First-principles data

Calculations on a neutral Zn vacancy defect (Vac_{Zn}) in orthorhombic La5Ru2Zn in Fmmm (32-atom cell, chemical potentials of the pure elements) with MACE-MPA-0 (machine-learned potential) yield a defect formation enthalpy ΔHf of 1.05 eV. Calculations on the (0 0 1) surface plane of monoclinic NiCu in C2/m (film thickness 17.0 Å) with DFT-PBEsol (remark: doubtful) yield a DOS near EF (about ±0.2 eV) of 1.225 states/eV per atom and an electron spin polarization in an energy window around EF of -38.93 %. Calculations on Al7As4Sb3 in Imm2 with DFT (r2SCAN) yield an a-axis lattice constant of 4.167 Å, a b-axis length of 29.18 Å and a lattice constant c of 5.881 Å. With HISS, we obtain for the (0 1 0) surface plane of orthorhombic Ge5Si3C2 in Imm2 (film thickness 3.6 Å) (remark: doubtful: it includes the strain energy of another functional's geometry) a surface energy σ of 0.99 J/m2. With DFT-PBEsol, we obtain for a (0001)-oriented film of TaAlSi (thickness ~11 Å, Ga replacing the outermost Al atoms) a work function φ of 4.02 eV. Calculations on Pb replacing Bi (Pb_{Bi}) in monoclinic YTl2BiS4 in P2/m (1 out of 4) with hybrid DFT (HSE06) yield a computed widest gap in the density of states around EF of 1.371 eV and a computed gap between the highest occupied and lowest unoccupied levels of 0.000 eV. With SevenNet-0 (machine-learned potential), we obtain for Pd replacing Co (Pd_{Co}) (site 2 of 2) in orthorhombic RhCo2Ni3Al6 in Amm2 (1 out of 4) an energy of substitution of -0.21 eV. With BEEF-vdW, we obtain for Mn replacing Cu (Mn_{Cu}) (site 2 of 3) in orthorhombic Y6PdCu5 in Cmmm (1 out of 15) a DOS near EF (about ±0.4 eV) of 0.777 states/eV per atom, an electron spin polarization in an energy window around EF of -7.77 %, a total spin magnetic moment of the cell of 3.4 Bohr magnetons and a largest atomic spin magnetic moment of 3.590 Bohr magnetons. With DFT-PBEsol, we obtain for a neutral Pt vacancy defect (Vac_{Pt}) (site 2 of 4) in monoclinic Ti2PtNiGe2 in Pm (cell size N_atoms = 48) a computed widest gap in the density of states around EF of 0.388 eV and a computed gap between the highest occupied and lowest unoccupied levels of 0.388 eV. With PET-OMat-S (machine-learned potential), we obtain for I replacing Se (I_{Se}) (site 1 of 3) in monoclinic BaYBSe4 in P21/m (1 out of 16) an energy of substitution of 0.70 eV. With DFT-PBEsol, we obtain for TaWMo2P4 in P3m1 a DOS near EF (about ±0.2 eV) of 0.404 states/eV per atom, a shear modulus (VRH average) of 142.2 GPa, a VRH Young's modulus of 355.4 GPa, a C11 of 352.3 GPa, a C12 of 133.7 GPa and a C13 of 176.0 GPa. With hybrid DFT (HSE06), we obtain for the (10-10) surface of CaZnGe in P-62m (17.9 Å film) a DOS near EF (about ±0.2 eV) of 0.133 states/eV per atom. Calculations on rhombohedral BaCu2In in R-3m with DFT (r2SCAN) yield a DOS near EF (about ±0.4 eV) of 0.502 states/eV per atom. Calculations on Bi replacing Sn (Bi_{Sn}) (site 2 of 3) in tetragonal Sn2Si3 in I-4m2 (1 out of 12) with DFT (LDA) (remark: doubtful: it includes the strain energy of another functional's geometry) yield an energy of substitution of 1.02 eV. Calculations on the (001) surface of NiTi in P21/m (18.6 Å film) with r2SCAN+rVV10 yield a DOS near EF (about ±0.2 eV) of 0.589 states/eV per atom. With EAM (force field), we obtain for orthorhombic TaAg5Pt3 in Imm2 a shear modulus (VRH average) of 28.03 GPa, a VRH Young's modulus of 77.79 GPa, a highest zone-center phonon frequency of the computed cell of 178.9 cm-1, an isotropic Poisson ratio (VRH) of 0.388, a longitudinal sound speed in the polycrystalline material of 3.197 km/s and a transverse sound velocity vt of the polycrystalline aggregate of 1.369 km/s. With hybrid DFT (HSE06), we obtain for Ti replacing Y (Ti_{Y}) in tetragonal Y4SiSb2 in I-42d (1 out of 16) an energy of substitution of 0.98 eV. Calculations on the (1 0 1) surface plane of tetragonal NbPd in P4/mmm (film thickness 13.8 Å) with DFT-PBEsol yield a work function φ of 4.77 eV. With OFR2, we obtain for monoclinic RbAgGaF6 in C2 a DOS near EF (about ±0.2 eV) of 0.619 states/eV per atom. With DFT-PBEsol, we obtain for the (1 0 0) surface plane of orthorhombic Hf3RhCo2 in Cmmm (film thickness 9.0 Å) a surface energy σ of 1.73 J/m2. Calculations on the (001) surface of TaAlB in Cmcm (7.7 Å film) with r2SCAN+SOC yield a work function φ of 4.12 eV. Calculations on Ti replacing Al (Ti_{Al}) in tetragonal RuAl2 in I4/mmm (1 out of 18) with DFT (r2SCAN) yield an energy of substitution of 0.60 eV. Calculations on La replacing Zr (La_{Zr}) (site 1 of 4) in trigonal Zr5Te6 in P-3m1 (1 out of 15) with r2SCAN+SOC yield a DOS near EF (about ±0.4 eV) of 0.618 states/eV per atom. Calculations on a neutral Zn-on-Pd antisite (next to 4 Mo and 8 Pd) in MoPd6Zn in P4/mmm (32-atom cell, from the pure elements) with DFT (r2SCAN) yield a defect formation enthalpy ΔHf of -0.17 eV. With DFT-PBEsol, we obtain for cubic Mn3Cr5Co4Ge4 in P-43m (remark: doubtful) a reflectance at 589 nm of 64.24 %, an index of refraction at 589 nm of 5.028, an extinction coefficient k at 589 nm of 4.461, an index of refraction at 193 nm of 1.694 and an extinction coefficient k at 193 nm of 2.055. With hybrid DFT (HSE06), we obtain for a neutral Se vacancy defect (Vac_{Se}) (4-fold site) in orthorhombic Ca2SnSe4 in Cmmm (cell size N_atoms = 28) a computed gap between the highest occupied and lowest unoccupied levels of 0.907 eV. With DFT (r2SCAN), we obtain for Cl replacing Se (Cl_{Se}) (site 1 of 3) in a sheet of In6TeS2Se3 (with 16.7% chlorine) a distance between the outermost atomic planes of 5.691 Å, an average of the 3 shortest interatomic distances from the doping site of 2.751 Å and a ΔA_atom/A_atom of 0.739 %. Calculations on Ga replacing Sn (Ga_{Sn}) in cubic Zr6AuSn in Pm-3 (1 out of 4) with r2SCAN+D3(BJ) yield a DOS near EF (about ±0.4 eV) of 0.788 states/eV per atom. Calculations on Ti replacing vanadium (Ti_{V}) in 211 MAX phase V2AlC (1 out of 16) with OFR2 (remark: doubtful: it includes the strain energy of another functional's geometry) yield an energy of substitution of -0.38 eV. With DFT (r2SCAN), we obtain for monoclinic Ca2YAgSe4 in P2/m a computed widest gap in the density of states around EF of 1.132 eV and a computed gap between the highest occupied and lowest unoccupied levels of 1.132 eV. Calculations on the (1 1 0) surface plane of tetragonal Fe2Pd3Au in P4/mmm (film thickness 3.9 Å) with DFT-PBEsol yield a computed band gap of 0.00 eV. With optB86b-vdW, we obtain for tetragonal ScHfP2 in I41/amd a DOS near EF (about ±0.2 eV) of 0.342 states/eV per atom.